Calculations on NbAsI (Cm) with PBE yield an electronic density of states near the Fermi level (within about 0.4 eV) of 0.564 states/eV per atom. Calculations on VMoN2 (P-3m1) with r2SCAN yield an electronic density of states near the Fermi level (within about 0.4 eV) of 0.457 states/eV per atom. Calculations on Au(Ni) in epsilon-FeSi-type nickel monosilicide (25% Au) with PBEsol yield an electronic density of states near the Fermi level (within about 0.4 eV) of 0.395 states/eV per atom. Calculations on W3MoGeSi7 (Cm) with rev-vdW-DF2 yield an electronic density of states near the Fermi level (within about 0.4 eV) of 0.142 states/eV per atom. With PBEsol, we obtain for Ta(Nb) (next to 2 C and 4 N) in Hf2Nb2CN3 (Pm) (1 in 8) an electronic density of states near the Fermi level (within about 0.4 eV) of 0.302 states/eV per atom. Calculations on Cd(Sn) (3-fold site) in Sn4As3 (R-3m) (1 in 16) with PW91 (remark: doubtful: the average over energy may be far from the value at the Fermi level itself, and can even change the other way) yield an electronic density of states near the Fermi level (within about 0.4 eV) of 0.367 states/eV per atom. Calculations on an ultrathin sheet of MoReS4 with PW91 yield an electronic density of states near the Fermi level (within about 0.4 eV) of 0.408 states/eV per atom. Calculations on SiWO4 (P-4m2) with RPBE yield an electronic density of states near the Fermi level (within about 0.4 eV) of 0.383 states/eV per atom. Calculations on Ge(P) (next to 1 Si and 3 Zn) in zinc silicon phosphide (ZnSiP2) (R3m) (1 in 14) with PBE yield an electronic density of states near the Fermi level (within about 0.4 eV) of 0.253 states/eV per atom. Calculations on Hf5Al2C3 (R-3m) with PBE yield an electronic density of states near the Fermi level (within about 0.4 eV) of 0.286 states/eV per atom. Calculations on Se(P) (site 2 of 2) in Ti2P (P31m) (1 in 9) with PBEsol (remark: doubtful) yield an electronic density of states near the Fermi level (within about 0.4 eV) of 0.802 states/eV per atom. Calculations on Sb(Te) (9-fold site) in TaW3S6Te2 (P3m1) (1 in 6) with PBEsol yield an electronic density of states near the Fermi level (within about 0.4 eV) of 0.197 states/eV per atom. Calculations on SnGe4Si (P3m1) with optB86b-vdW yield an electronic density of states near the Fermi level (within about 0.4 eV) of 0.080 states/eV per atom. With optB88-vdW, we obtain for Sc(V) in B1 vanadium carbide (1 in 16) an electronic density of states near the Fermi level (within about 0.4 eV) of 0.565 states/eV per atom. With PBEsol, we obtain for Ta6AuAg (Pm-3) (remark: doubtful) an electronic density of states near the Fermi level (within about 0.4 eV) of 1.090 states/eV per atom. With LAK, we obtain for Na(Mg) (next to 12 Mg) in Mg7V (Fm-3m) (14.3% Na) (remark: not the ground state) an electronic density of states near the Fermi level (within about 0.4 eV) of 0.453 states/eV per atom, an electron spin polarization in an energy window around EF of -5.32 %, a net magnetic moment of the simulation cell (spin only) of 2.993 Bohr magnetons and a maximum site-projected spin moment of 2.728 Bohr magnetons. Calculations on Ti4MoN5 (C2/m) with LDA yield an electronic density of states near the Fermi level (within about 0.4 eV) of 0.405 states/eV per atom. With PBE, we obtain for As(Sb) (4-fold site) in Ir3Ge7-type molybdenum antimonide (7.14% As) (remark: doubtful) an electronic density of states near the Fermi level (within about 0.4 eV) of 0.723 states/eV per atom. Calculations on Hf2Nb2Mo2C5 (Cm) with PBE yield an electronic density of states near the Fermi level (within about 0.4 eV) of 0.352 states/eV per atom. Calculations on Ge(Si) (site 4 of 4) in HfTi3Si4 (Pm) (25% Ge) with PBE+rVV10L yield an electronic density of states near the Fermi level (within about 0.4 eV) of 0.399 states/eV per atom. With PBEsol, we obtain for rock-salt ZrC (Fm-3m) an electronic density of states near the Fermi level (within about 0.4 eV) of 0.163 states/eV per atom, an intraband plasma frequency ωp (isotropic average) of 3.207 eV and an orientation-averaged ρλ product of 30.60 10⁻¹⁶ Ω m². Calculations on Ta4Zn5 (I4/mmm) with PBE yield an electronic density of states near the Fermi level (within about 0.4 eV) of 0.491 states/eV per atom. Calculations on As(Si) (next to 3 C) in CSi3 (R3m) (1 in 21) with GFN1-xTB (tight binding) yield an electronic density of states near the Fermi level (within about 0.4 eV) of 0.180 states/eV per atom. Calculations on Al(Cd) in PbCdTe2 (R-3m) (14.3% Al) with PBE yield an electronic density of states near the Fermi level (within about 0.4 eV) of 0.164 states/eV per atom. Calculations on PdNiSi (P31m) with PBEsol yield an electronic density of states near the Fermi level (within about 0.4 eV) of 0.259 states/eV per atom. With LDA, we obtain for Zr2HfTiGe4Si4 (C2) an electronic density of states near the Fermi level (within about 0.4 eV) of 0.357 states/eV per atom. Calculations on Cu(Al)× in CuCoAl2 (P4/mmm) (32-atom cell) with optB88-vdW yield an electronic density of states near the Fermi level (within about 0.4 eV) of 0.441 states/eV per atom. With PBE+D3, we obtain for N(C) in Si4GeC3 (P-43m) (8.33% N) an electronic density of states near the Fermi level (within about 0.4 eV) of 0.061 states/eV per atom. Calculations on Va(C)× in NbMoCN (P3m1) (36-atom cell) with PBE yield an electronic density of states near the Fermi level (within about 0.4 eV) of 0.375 states/eV per atom. Calculations on In(Cu) in CuZnSe2 (R3m) (1 in 7) with RPBE yield an electronic density of states near the Fermi level (within about 0.4 eV) of 0.436 states/eV per atom. With RPBE, we obtain for AgCu2Sn (P21/m) an electronic density of states near the Fermi level (within about 0.4 eV) of 0.243 states/eV per atom. With r2SCAN, we obtain for Ga5AlN4P2 (P3m1) an electronic density of states near the Fermi level (within about 0.4 eV) of 0.048 states/eV per atom.